LDA gives a Te(Sb)^{0} center in NpSbTe [P4/nmm] (24-atom cell) a density of states N(E) averaged over approximately EF ± 0.4 eV of 2.430 states/eV per atom, a spin polarisation in the vicinity of the Fermi level of 90.54 %, a net spin magnetic moment per cell of 29.97 μB and a maximum site-projected spin moment of 3.612 μB.

vdW-DF3-opt2 predicts that Rh has a density of states N(E) averaged over approximately EF ± 0.4 eV of 1.421 states/eV per atom.